Task: estimate the PBE0-D3(BJ)//ωB97X-D3(BJ) result for the reactant complex of the gas-phase protolysis Ta((CH3)3CN)(N(CH3)2)3 + (CH3)3CNH2 → Ta((CH3)3CNH)((CH3)3CN)(N(CH3)2)2 + HN(CH3)2 (singlet) (remark: not checked against measurements).
Answer: ΔH(298 K) relative to separated reactants -36.2 kJ mol⁻¹

Task: estimate the PBE0-D3(BJ)//ωB97X-D3(BJ) result for the product complex of the gas-phase ligand exchange Ni(acac)2 + AlH(CH3)2 → NiH(acac) + Al(acac)(CH3)2 (triplet; acac: acetylacetonate) (remark: not checked against measurements; a ground state's spin is unsure).
Answer: ΔH(298 K) relative to separated reactants -149.5 kJ mol⁻¹

Q: What does ωB97M-V//ωB97X-D3(BJ) give for the entrance-channel complex of the gas-phase TiHI₃ + AlH₃ → TiH₂I₂ + AlH₂I exchange reaction (singlet state) (remark: not checked against measurements)?
A: The ΔH(298 K) relative to separated reactants is -129.5 kJ mol⁻¹.

Q: What does PBE0-D3(BJ)//ωB97X-D3(BJ) give for the reactant complex of the gas-phase protolysis TaH2Cp2Cl + HCl → TaHCp2Cl2 + H2 (singlet state) (remark: not checked against measurements)?
A: The ΔH(298 K) relative to separated reactants is -35.0 kJ mol⁻¹.

Q: What does PW6B95-D3(BJ)//ωB97X-D3(BJ) give for an intermediate of the gas-phase protolysis Pt(CH3)3Cp + HBr → Pt(CH3)2CpBr + CH4 (singlet electronic state, Pt still bonded to C and H newly bonded to C, no other reacting bonds present) (remark: not checked against measurements)?
A: The ΔH(298 K) relative to separated reactants is 93.6 kJ mol⁻¹.

Task: estimate the r2SCAN-D4//ωB97X-D3(BJ) result for an intermediate of the gas-phase ligand exchange Ni(CH2CHCH2)Cp + SiF4 → NiCpF + SiF3CH2CHCH2 (total spin 0, having both the existing and the new bonds) (remark: not checked against measurements).
Answer: ΔH(298 K) relative to separated reactants 59.2 kJ mol⁻¹

Q: What does PW6B95-D3(BJ)//ωB97X-D3(BJ) give for the reactant complex of the gas-phase abstraction Si(CH3)3(N(CH3)2) + O → Si(CH2)(CH3)2(N(CH3)2) + OH (triplet) (remark: not checked against measurements)?
A: The ΔH(298 K) relative to separated reactants is -40.6 kJ mol⁻¹.

Task: estimate the ωB97M-V//ωB97X-D3(BJ) result for the encounter complex of VCl₄ and CH₃CH(CH₃)OH in the gas-phase protolysis yielding V(CH₃CH(CH₃)O)Cl₃ and HCl (2S+1 = 2) (remark: not checked against measurements).
Answer: ΔH(298 K) relative to separated reactants -53.9 kJ mol⁻¹

Q: What does PBE0-D3(BJ)//ωB97X-D3(BJ) give for an intermediate of the gas-phase silylation Ir(acac)(CO)2 + Si2Cl6 → Ir(SiCl3)(CO)2 + SiCl3OC(CH3)(CHC(CH3)(O)) (singlet, whose only reacting bonds are the old Ir-O and the new Ir-Si, off the path; acac: acetylacetonate) (remark: not checked against measurements)?
A: The ΔH(298 K) relative to separated reactants is -104.6 kJ mol⁻¹.

Task: estimate the PBE0-D3(BJ)//ωB97X-D3(BJ) result for an intermediate species in the vapor-phase ligand exchange of IrCl(CO)₃ with Si₂H₆ producing IrH(CO)₃ and SiH₃SiH₂Cl (2S+1 = 1, sole reacting bonds present: Ir–Cl (reactant side), Ir–H (product side)) (remark: not checked against measurements).
Answer: ΔH(298 K) relative to separated reactants -61.7 kJ mol⁻¹

Task: estimate the r2SCAN-D4//ωB97X-D3(BJ) result for the reactant complex of the gas-phase protolysis Sc(Me-amd)Cp2 + HCl → Sc(Me-amd)CpCl + CpH (singlet; Me-amd: N,N'-dimethylacetamidinate) (remark: not checked against measurements).
Answer: ΔH(298 K) relative to separated reactants -40.8 kJ mol⁻¹

Q: What does PBE0-D3(BJ)//ωB97X-D3(BJ) give for an intermediate of the gas-phase ligand exchange MoH(O)2Br + BH3 → MoH2(O)2 + BH2Br (singlet, with both the old and the new bonds) (remark: not checked against measurements)?
A: The ΔH(298 K) relative to separated reactants is -93.1 kJ mol⁻¹.

Task: estimate the PBE0-D3(BJ)//ωB97X-D3(BJ) result for an intermediate of the gas-phase ligand exchange Ru(MeCp)2 + AlCl3 → Ru(MeCp)Cl + Al(MeCp)Cl2 (total spin 0, having both the existing and the new bonds) (remark: not checked against measurements).
Answer: ΔH(298 K) relative to separated reactants 59.1 kJ mol⁻¹

Task: estimate the PW6B95-D3(BJ)//ωB97X-D3(BJ) result for the entrance-channel complex of the gas-phase Ru(CH₂CHCHCH₂)(CO)₂ + H₂O → RuH(CH₂CHCHCH₂)(OH)(CO)₂ oxidative addition (singlet state) (remark: not checked against measurements).
Answer: ΔH(298 K) relative to separated reactants -47.0 kJ mol⁻¹

Task: estimate the PBE0-D3(BJ)//ωB97X-D3(BJ) result for the reactant complex of the gas-phase abstraction Pt(CH3)3Cp + O → Pt(CH2)(CH3)2Cp + OH (triplet spin state) (remark: not checked against measurements).
Answer: ΔH(298 K) relative to separated reactants -17.2 kJ mol⁻¹

Task: estimate the r2SCAN-D4//ωB97X-D3(BJ) result for the reactant complex of the gas-phase abstraction Co(tmeda)Cl2 + OH → Co(CH3N(CH2)CH2CH2N(CH3)CH3)Cl2 + H2O (triplet; tmeda: tetramethylethylenediamine) (remark: not checked against measurements; spin-contaminated).
Answer: ΔH(298 K) relative to separated reactants -182.1 kJ mol⁻¹

Task: estimate the r2SCAN-D4//ωB97X-D3(BJ) result for the reactant complex of the gas-phase ligand exchange Cu(dmap)2 + Zn(C2H5)2 → Cu(C2H5)(dmap) + Zn(C2H5)(dmap) (doublet; dmap: 1-dimethylamino-2-propoxide) (remark: not checked against measurements).
Answer: ΔH(298 K) relative to separated reactants -66.8 kJ mol⁻¹

Task: estimate the ωB97M-V//ωB97X-D3(BJ) result for the entrance-channel complex of the gas-phase MoO₂(C₂H₅)Br + Zn(C₂H₅)₂ → MoO₂(C₂H₅)₂ + Zn(C₂H₅)Br exchange reaction (singlet state) (remark: not checked against measurements).
Answer: ΔH(298 K) relative to separated reactants -24.5 kJ mol⁻¹

Task: estimate the ωB97M-V//ωB97X-D3(BJ) result for the product-complex minimum on the gas-phase potential energy surface for the protolysis Si(NH₂)₃(OCH₃) + NH₃ → Si(NH₂)₄ + CH₃OH (singlet state) (remark: not checked against measurements).
Answer: ΔH(298 K) relative to separated reactants 20.8 kJ mol⁻¹

Task: estimate the ωB97M-V//ωB97X-D3(BJ) result for the reactant complex of the gas-phase reaction MoCp2 + SiH(OSiH3)3 → MoH(Si(OSiH3)3)Cp2 (triplet; second reactant: a molecular model of a hydride; surface modeled: silica) (remark: not checked against measurements).
Answer: ΔH(298 K) relative to separated reactants -23.6 kJ mol⁻¹

Task: estimate the r2SCAN-D4//ωB97X-D3(BJ) result for the product complex of the gas-phase abstraction Ti(CH3)2Cp2 + O → Ti(CH2)(CH3)Cp2 + OH (triplet spin state) (remark: not checked against measurements).
Answer: ΔH(298 K) relative to separated reactants -72.3 kJ mol⁻¹

Q: What does PBE0-D3(BJ)//ωB97X-D3(BJ) give for the reactant complex of the gas-phase ligand exchange Ti(N(CH3)2)3Cp + Zn(C2H5)2 → Ti(N(CH3)2)2(C2H5)Cp + Zn(N(CH3)2)(C2H5) (singlet state) (remark: not checked against measurements)?
A: The ΔH(298 K) relative to separated reactants is -32.1 kJ mol⁻¹.

Task: estimate the r2SCAN-D4//ωB97X-D3(BJ) result for the reactant adduct of the vapor-phase abstraction step Ga(C₂H₅)₃ + F → Ga(C₂H₄)(C₂H₅)₂ + HF (2S+1 = 2) (remark: not checked against measurements).
Answer: ΔH(298 K) relative to separated reactants -336.6 kJ mol⁻¹

Task: estimate the ωB97M-V//ωB97X-D3(BJ) result for the reactant complex of the gas-phase ligand exchange Ir(EtCp)(cod) + AlCl3 → Ir(cod)Cl + Al(EtCp)Cl2 (singlet; cod: 1,5-cyclooctadiene) (remark: not checked against measurements).
Answer: ΔH(298 K) relative to separated reactants -70.1 kJ mol⁻¹